With RPBE+D4, we obtain for diffusion of the Si self-interstitial along the coincidence interface of tetragonal MoSi2(110) with two sheets of graphene (4:13 coincidence cell, 13.9° rotation, graphene strained 2.1% and 1.8%) (remark: the same calculation in r2SCAN missed its lab check; an idealized interface; its dispersion energy is unsure) a migration barrier (along [-111]) of 1.06 eV, a migration barrier (in the plane, perpendicular to [-111]) of 1.06 eV, a migration barrier in the easiest direction minus the bulk's of 0.60 eV and a migration barrier in the easiest direction minus the bulk's, plus the segregation energy of -3.91 eV.

With ωB97M-V/SMD//B3LYP-D4, we obtain for the aqueous cleavage of the Si-O bond of Si(CH3)(OH)2-OSiH3 (a cluster model of a low-k organosilicate) by HF with HCl (3 further explicit waters, etchant at 1 mol/L, its parts already together, an alternative to the lowest path found, associative path) (remark: this method missed its lab check) a Gibbs energy barrier at 25 °C (largest rise from the reactants or any minimum reached first) of 57.8 kJ/mol.

Calculations on the gas-phase electron–PH2I collision process yielding the PH2⁺ fragment ion, a neutral I atom and 2 free electrons with ωB97M-V//ωB97X-D3(BJ) (remark: not checked against measurements) yield a thermochemical threshold energy at 0 K of 11.78 eV.

Calculations on Rh2Si (space group #62) (structure optimized with r2SCAN, axes chosen so that c > a > b) with r²SCAN + spin-orbit coupling yield a ballistic conductance per area (across the (111) plane) of 0.488 ×10¹⁵ S/m².

Calculations on substitutional C on the O site paired with substitutional F on the O site in m-hafnium(IV) oxide (charge +2, spin 1/2, on the O site with 3 Hf at a mean 2.08 Å and the O site with 3 Hf at a mean 2.08 Å, about C1 symmetry, nucleus: Hf with 7 O at 2.03 to 2.23 Å, 3.14 Å from the atom with the most spin) with DD-PBE0 on HSE06 geometries yield a net spin on the atom (in its Voronoi cell) of 0.010 electrons.

With ωB97M-V//ωB97X-D3(BJ), we obtain for gaseous CH3CNH (remark: not checked against measurements) an adiabatic electron affinity of 0.48 eV.

With dielectric-dependent range-separated hybrid r²SCAN, we obtain for the sulfur vacancy in an isolated 2H-phase WS2 monolayer stretched biaxially by 2% a most stable charge with Fermi level in mid gap of 0.00 e, a highest stable charge of 0.00 e and a lowest stable charge of -1 e.

With r²SCAN-D4/SMD//B3LYP-D4, we obtain for the cleavage of the Si–N bond of Si(NH2)2-NH in cyclic Si(NH2)2NH(SiH2NH)2, a cluster model for silicon nitride, by aqueous OH⁻ (plus 3 explicit H2O, etchant conc. 1 M, proceeding associatively) (remark: this method missed its lab check) a Gibbs energy of the reactant complex relative to the separated reactants (25 °C) of 26.1 kJ/mol, a Gibbs energy of the first transition state relative to the separated reactants (Si-O forms, 25 °C) of 57.7 kJ/mol, a Gibbs energy of the first intermediate relative to the separated reactants (adduct, 25 °C) of 33.1 kJ/mol, a Gibbs energy of the second transition state relative to the separated reactants (H transfer, 25 °C) of 38.7 kJ/mol, a Gibbs energy of the second intermediate relative to the separated reactants (adduct, 25 °C) of 12.4 kJ/mol and a Gibbs energy of the third intermediate relative to the separated reactants (adduct, 25 °C) of 54.4 kJ/mol.

Calculations on the reaction Hf-N + H2O → Hf-OH + H-N of one molecule with one Hf-N bond in Hf2Si2O5N2 (amorphous) (at one 2.17 Å bond picked as typical, with the attacked Hf bonded to 3 N and 5 O, and the leaving N to 1 Si and 3 Hf at angles of 90°, 109° and 125° to the bond) with r²SCAN+rVV10 (remark: not checked against measurements; a learned potential made the glass; other bonds change too; the search is unsure in glasses with a metal) yield an energy of the molecule beside the bond before it reacts (relative to the free gas and the empty glass) of -0.29 eV.

Calculations on gaseous CH2(SiCl3)2 (name: bis(trichlorosilyl)methane) with CCSD(T)//ωB97X-D3(BJ) (remark: not checked against measurements) yield an anion vertical detachment energy of 2.86 eV.

Calculations on a surface Ir atom (bonded to 6 O; 1.2 Å below the surface's top heavy atom; one of 6 alike) of IrO2(110) (clean surface) with PBEsol ΔSCF on r²SCAN+rVV10 geometries (remark: its lab check passed, but had no case like this; the thin slab distorts; its calibration, in a metal, may not carry over) yield a core-level Ir 4f7/2 binding energy (from the Fermi level, calibrated to one measured line) of 61.71 eV.

With scalar-relativistic ωB97M-V, we obtain for an isolated neutral As–Ta atom pair (lowest state found, E(AB) − E(A) − E(B)) (remark: not checked against measurements; lacks spin-orbit coupling, which matters here) an interaction energy (1.6 Å apart) of 10.65 eV, an interaction energy (1.8 Å apart) of 1.342 eV, an interaction energy (2 Å apart) of -2.222 eV and an interaction energy (2.2 Å apart) of -3.009 eV.

Calculations on a surface Mo atom (bonded to O and 10 Mo, and to N of the adsorbate; 0.9 Å below the adsorbate-free surface's top heavy atom) beside reacted Ta(NMe2)5 (split into C8H24N4Ta (on Mo and O) and C2H6N (on Mo)) on Mo(110)-(2×1) with 0.5 ML of O in threefold hollow sites (adsorbate coverage of 0.89 per nm²) with r²SCAN on r²SCAN+rVV10 geometries (remark: other products may be lower) yield a Bader charge of Mo (ground state) of 0.57 e and a Bader charge of Mo (with the core hole, counting its charge) of 0.14 e.

With PBEsol ΔSCF on HSE06 geometries, we obtain for an N atom (bonded to 3 Si at 1.74 to 1.78 Å; 2.9 Å from the defect's centre; 4.2 Å into the amorphous Si3N4 from the interface at the Ga face (0001) of GaN) at an N vacancy (charge 0; spin moment 1 μB; 5.1 Å into the amorphous Si3N4 from the interface at the Ga face (0001) of GaN) in a stack of Si3N4 on the polar faces of GaN (remark: atoms' shifts narrowly missed their lab check; one small model of the interface; the mean of any spin-split line; includes a wider rearrangement of the stack; atoms move off their sites; includes this model's interface dipole) a core-level N 1s binding-energy shift (relative to the mean line inside the GaN without the defect) of -0.01 eV.

Calculations on WCl5(ads) on dehydrated amorphous SiO2, 1.4 free OH per 100 Å², strained Si exposed (coverage 0.69 per nm², reacted: its W on 1 O, 1 of its Cl on 1 Si, inserted into a surface bond, and in the surface 1 Si-O bond opened) with r²SCAN+rVV10 (remark: this method missed its lab check; one small patch, and a learned potential made the glass; the surface is metastable, as it has a lower form; other products may be lower) yield a reactive adsorption energy from the gas (negative if exothermic) of -2.11 eV.

Calculations on hexagonal SiC (4H, P6₃mc) with 1.3×10²¹ B atoms/cm³ occupying 2.78% of the Si positions (neutral dopant in a periodic supercell, hexagonal site with 4 C neighbors, undoped r2SCAN lattice parameters, 3m site symmetry, without SOC) with TASK on r²SCAN geometries (remark: the same calculation in HSE06 missed its lab check; another form is close in energy, and other methods may prefer it) yield a calculated change in the band gap (undoped host with as many holes in jellium) of 0.035 eV, an optical effective mass (undoped host with as many holes in jellium) of 1.02 m_e and a unscreened plasma energy (undoped host with as many holes in jellium) of 1.35 eV.

With HSE06 at r²SCAN's lattice, we obtain for a N interstitial in gallium mononitride (GaN) (charge -1, Cs symmetry, local vibrational mode: the highest of 5, mainly a stretch of N-N) a harmonic wavenumber of 1120 cm-1.

With r²SCAN+rVV10//rev-vdW-DF2, we obtain for Ru(CH2CHCHCH)_ads → Ru_ads + CH2CHCHCH_ads on ruthenium (10-15) (remark: the same calculation in rev-vdW-DF2 missed its lab check) an activation barrier from the adsorbed reactant of 0.53 eV.

With r²SCAN+rVV10, we obtain for an O atom (in C3H6O2; bonded to H and C) of reacted EtCOOH (inserted into a surface Si-Si bond) on Si(100)-(2×1), with one Cl on each dimer atom (coverage 0.85 per nm²) (remark: other products may be lower) a bond length O-H of 0.97 Å, a bond length O-C of 1.41 Å and a height above the adsorbate-free surface's top heavy atom of -0.4 Å.

Calculations on single-atom I adsorbate on the mixed Al+Ir termination of IrAl(110) with rev-vdW-DF2 (remark: this method missed its lab check) yield an adsorption energy (negative if bound) of -2.93 eV and a formation energy (against HI(g) and H2(g)) of -1.80 eV.

Calculations on the gas-phase ion-pair formation e⁻ + PMe2(iPr) → PMe2⁻ + iPr⁺ + e⁻ with B2GP-PLYP-D3(BJ)//ωB97X-D3(BJ) (remark: not checked against measurements) yield a thermochemical threshold energy at 0 K of 9.65 eV.

With RPBE//rev-vdW-DF2, we obtain for the NiSi2(111) surface reaction SiH2N(C(CH3)(NCH(CH3)2))(CH(CH3)2) → iPr-amd + SiH2 (Si termination, all species adsorbed) (iPr-amd: N,N'-diisopropylacetamidinate) an activation barrier from the adsorbed reactant of 0.63 eV.

With ωB97X-D3(BJ), we obtain for gaseous SnH2(OMe)2⁺ (doublet, cation of: dihydridodimethoxotin) a zero-point energy of 2.578 eV.

With r²SCAN+rVV10, we obtain for substitutional Pt on the Mo site in 2H-moly disulfide a Bader charge of the Pt atom (defect charge +1) of 0.22 e, a Bader charge of the Pt atom (defect charge -1) of 0.23 e and a Bader charge of the Pt atom (defect charge -2) of 0.23 e.

Calculations on the surface reaction C2H4(ads) + O(ads) → CH2CH(ads) + OH(ads) on Rh(111) with optB88-vdW//rev-vdW-DF2 (remark: not checked against measurements) yield a reaction energy (each species adsorbed separately) of 0.33 eV.

With LDA on r²SCAN+rVV10 geometries, we obtain for a T-phase (P42/nmc) Hf0.5Zr0.5O2 (001) film with 5 layers of metal ions and vacuum on both sides (clean slab, Hf and Zr on alternating planes, indexed to a 3.6 × 3.6 × 5.2 Å bulk cell) (remark: not checked against measurements) a surface energy (mean of both faces) of 1.70 J/m2, an energy relative to the bulk monoclinic (P21/c) phase of 626.8 meV per cation, an energy of the crystal that it was cut from relative to the bulk monoclinic (P21/c) phase of 84.5 meV per cation and a magnitude of the difference between its faces' vacuum levels of 0.01 eV.

With ωB97M-V/SMD//B3LYP-D4, we obtain for the aqueous cleavage of the Si-Si bond of Si(OH)3-SiH2BH3⁻ (a cluster model of boron-doped silicon) by HF (3 further explicit waters, etchant at 1 mol/L, associative path) (remark: this method missed its lab check) an electronic energy of the reactant complex relative to the separated reactants of -44.2 kJ/mol, an electronic energy of the first transition state relative to the separated reactants (Si-F forms) of 19.7 kJ/mol, an electronic energy of the intermediate relative to the separated reactants (adduct) of -9.9 kJ/mol, an electronic energy of the second transition state relative to the separated reactants (Si-Si breaks and 2 H transfers) of 104.7 kJ/mol and an electronic energy of the product complex relative to the separated reactants of -178.0 kJ/mol.

With ωB97M-V//ωB97X-D3(BJ), we obtain for gaseous Zn(OH)(acac) (name: (acetylacetonato)(hydroxo)zinc) (remark: not checked against measurements) a vertical ionization energy of 9.03 eV, an adiabatic ionization energy of 8.57 eV, an adiabatic electron affinity of 0.33 eV and an anion vertical detachment energy of 0.63 eV.

With HSE06 (partly with r²SCAN force constants) + T-matrix and Boltzmann transport, we obtain for the Na interstitial in gallium monoarsenide (GaAs) (charge +1, defect conc. 1E20 cm-3, w/o free-carrier scattering) (remark: the same calculation in r2SCAN missed its lab check on dopants that give free carriers; the defect's scattering is probably a little low) a reduction of the lattice thermal conductivity at 300 K of 26 % and an added thermal resistivity at 300 K of 7.5 m K/kW.

With ωB97X-D3(BJ), we obtain for gaseous GaMe(OiPr)⁺ (singlet, cation of: isopropoxo(methyl)gallium) a Ga-C distance (center to ligand) of 1.904 Å, a Ga-O distance of 1.705 Å and a C-Ga-O angle of 173 degrees.

Calculations on a Zn atom (bonded to 4 O at 1.93 to 2.00 Å) in a-InGaZnO4 (low density, 5.53 g/cc) (quenched structure 1, no defects) with r²SCAN with semicore states (remark: such values missed their lab check; a learned potential made the glass) yield a quadrupole coupling C_Q of ⁶⁷Zn of -15.8 MHz.

Calculations on an individual H atom on the (111) surface of Ir with RPBE (remark: not checked against measurements) yield an adsorption energy from the free atom (negative if bound) of -2.573 eV.